First-principles data

Q: What does r2SCAN ΔSCF on r2SCAN+rVV10 geometries give for an O atom (in C4H11O3P; bonded to H and P; donating an H bond to Cl; one of 2 alike) of reacted BuPO3H2 (bonded to the surface, from which Cl came loose) on 2×1-reconstructed Si(100) slab with both atoms of every dimer singly Cl-terminated (adsorbate coverage of 0.42 per nm²) (remark: its lab check passed, but had no case like this; other products may be lower)?
A: The E_B(O 1s) (adsorbate-free surface E_vac = 0, calibrated to one experimental line) is 539.00 eV.

Task: estimate the PBEsol ΔSCF on r2SCAN+rVV10 geometries result for a surface O atom (bonded to H and Hf, and to Al of the adsorbate; level with the adsorbate-free surface's top heavy atom; one of 2 alike) beside intact adsorbed AlMeCl2 on amorphous HfO2 surface with OH at an areal density of 6.7 nm⁻² (adsorbate coverage of 0.84 per nm²) (remark: its lab check passed, but had no case like this; one small patch, and a learned potential made the glass; partly dissociated, with a bond stretched by over 18%).
Answer: E_B(O 1s) (adsorbate-free surface E_vac = 0, calibrated to one experimental line) 536.97 eV and ΔE_B(O 1s) relative to the substrate line 2.46 eV

Task: estimate the HSE06 ΔSCF on r2SCAN+rVV10 geometries result for a surface O atom (bonded to 2 Zr, and to Si of the adsorbate; 0.1 Å above the adsorbate-free surface's top heavy atom) beside reacted SiMeCl3 (split into CH3Cl2Si (on O and Zr) and Cl (on Zr)) on clean (-111)-oriented monoclinic ZrO2 surface (adsorbate coverage of 0.75 per nm²) (remark: its lab check passed, but had no case like this; other products may be lower).
Answer: E_B(O 1s) (adsorbate-free surface E_vac = 0, calibrated to one experimental line) 536.59 eV and ΔE_B(O 1s) relative to the substrate line 1.41 eV

Task: estimate the PBEsol ΔSCF on r2SCAN+rVV10 geometries result for an O atom (in C5H7O2; bonded to C, and to Zn of the surface; accepting an H bond from O) of reacted acetylacetone (enol) (split into C5H7O2 (on Zn) and H (on O)) on fluorinated wurtzite ZnO(10-10) slab, 11.9 F per nm² (adsorbate coverage of 0.75 per nm²) (remark: its lab check passed, but had no case like this; the surface is metastable, as it has a lower form; other products may be lower).
Answer: E_B(O 1s) (adsorbate-free surface E_vac = 0, calibrated to one experimental line) 537.94 eV and ΔE_B(O 1s) relative to the substrate line 0.75 eV

Task: estimate the PBEsol ΔSCF on r2SCAN+rVV10 geometries result for a surface O atom (bonded to 2 Ti, and to Ta of the adsorbate; level with the adsorbate-free surface's top heavy atom; one of 2 alike) beside the adsorbed product of the step Ta(NMe2)5 → Ta(NMe2)4* + NMe2* on bare anatase TiO2(101) (coverage 0.86 per nm²) (remark: its lab check passed, but had no case like this; the product may have lower forms).
Answer: E_B(O 1s) (adsorbate-free surface E_vac = 0, calibrated to one experimental line) 535.90 eV and ΔE_B(O 1s) relative to the substrate line 0.23 eV

Task: estimate the r2SCAN ΔSCF on r2SCAN+rVV10 geometries result for an O atom (in O2S; bonded to S) of reacted SO2 (turned into CH3O2S (with CH3 from the slab, on Si)) on (101)-oriented α-cristobalite SiO2 with surface concentrations of 2.4 × 10¹⁴ OSi(CH3)3/cm² and 2.4 × 10¹⁴ OH/cm² (adsorbate coverage of 0.61 per nm²) (remark: its lab check passed, but had no case like this; one of several forms of this termination; other products may be lower).
Answer: E_B(O 1s) (adsorbate-free surface E_vac = 0, calibrated to one experimental line) 536.05 eV, ΔE_B(O 1s) relative to the substrate line -1.21 eV, initial-state term of ΔE_B(O 1s) relative to the substrate line -0.96 eV and ΔBE_final(O 1s) vs. substrate peak -0.25 eV

Q: What does PBEsol ΔSCF on r2SCAN+rVV10 geometries give for an O atom (bonded to C and Si, and to Ti of the surface; O-C 1.42 Å, O-Si 1.78 Å, O-surface Ti 2.10 Å; one of 2 alike) of intact adsorbed Si(OEt)4 on bare TiN(100) (coverage 0.86 per nm²) (remark: its lab check passed, but had no case like this; the hole is probably overscreened in this small cell)?
A: The E_B(O 1s) (E_F = 0, calibrated to one experimental line) is 532.84 eV.

Task: estimate the PBEsol ΔSCF on r2SCAN geometries result for an O atom (bonded to 1 Hf at 2.10 Å, 2 Zr at 2.10 to 2.19 Å and 1 Mg at 2.11 Å; bonded to the added Mg; 3.8 Å into the orthorhombic Hf0.5Zr0.5O2 from the electrode's outer plane that the polarization points towards) at Mg on Hf's site (3.0 Å into the orthorhombic Hf0.5Zr0.5O2 from the electrode's outer plane that the polarization points towards) in a stack of orthorhombic Hf0.5Zr0.5O2 between TiN(111) electrodes with 5.6 more O per nm² (remark: atoms' shifts narrowly missed their lab check; one small model of the interface; the oxide has a head-to-head domain wall; the oxide's binding energies are probably too high).
Answer: O 1s core-electron binding energy (CEBE) from the Fermi level, with one-line calibration to experiment 531.63 eV

Task: estimate the r2SCAN ΔSCF result for an O atom (bonded to 1 Mo at 1.93 Å and 1 Hf at 1.98 Å with an angle of 111°; 2.4 Å from the defect's centre; 2.0 Å into the monoclinic HfO2(010) from the electrode's outer plane) at interstitial H (4.1 Å into the monoclinic HfO2(010) from the electrode's outer plane) in a stack of monoclinic HfO2(010) between Mo(110) electrodes with 5.6 more O per nm² (remark: atoms' shifts narrowly missed their lab check; one small model of the interface; includes a wider rearrangement of the stack; atoms move off their sites; the oxide's binding energies are probably too high).
Answer: O 1s core-electron binding energy (CEBE) from the Fermi level, with one-line calibration to experiment 529.55 eV

Q: What does PBEsol ΔSCF on r2SCAN+rVV10 geometries give for an O atom (bonded to C, and to Si of the surface; O-C 1.34 Å, O-surface Si 1.65 Å) of intact adsorbed dicobalt hexacarbonyl tert-butylacetylene on clean β-Si3N4(0001) surface (adsorbate coverage of 0.67 per nm²) (remark: its lab check passed, but had no case like this; the surface is metastable, as it has a lower form; partly dissociated, with a bond stretched by over 18%; at best metastable, as a reacted form is lower; a bond of the surface opens)?
A: The E_B(O 1s) (adsorbate-free surface E_vac = 0, calibrated to one experimental line) is 538.41 eV.

Q: What does r2SCAN ΔSCF on r2SCAN+rVV10 geometries give for an O atom (bonded to N of the surface) of reacted O2 (split into O (on N) and O (on Si)) on amorphous Si2N2O terminated with 1.7 NH2, 3.4 OH and 3.4 NH per nm² (adsorbate coverage of 0.85 per nm²) (remark: its lab check passed, but had no case like this; one small patch, and a learned potential made the glass; the surface is metastable, as it has a lower form; other products may be lower; less sure, as electrons probably drifted into a level that the hole pulls down)?
A: The E_B(O 1s) (adsorbate-free surface E_vac = 0, calibrated to one experimental line) is 537.97 eV, the ΔE_B(O 1s) relative to the substrate line is 1.61 eV and the ΔBE_final(O 1s) vs. substrate peak is -1.04 eV.

Task: estimate the r2SCAN ΔSCF result for an O atom (bonded to 1 Nb at 1.98 Å and 3 Ru at 2.14 to 2.20 Å; bonded to the added Nb; 1.5 Å outside the electrode's outer plane) at Nb on Si's site (2.5 Å into the amorphous SiO2 from the electrode's outer plane) in a stack of sandwich of non-crystalline SiO2 between ruthenium (0001) slabs enriched in oxygen by 1.1 atoms per nm² (remark: atoms' shifts narrowly missed their lab check; one small model of the interface; the oxide's binding energies are probably too high).
Answer: O 1s core-electron binding energy (CEBE) from the Fermi level, with one-line calibration to experiment 530.43 eV